{"formula": "rocksalt MgO", "case": "Ag incorporated on the Mg sublattice (AgMg), charge 0, spin 1/2, about D4h symmetry, nucleus: Mg with 6 O at 1.99 to 2.12 Å, 4.25 Å from the atom with the most spin, mean of 4 alike", "xc": "PBEsol on HSE06 geometries", "C_Q(²⁵Mg) [MHz]": -5.29, "∫(ρ↑ − ρ↓) dV over the atom's Voronoi cell [electrons]": 0.003}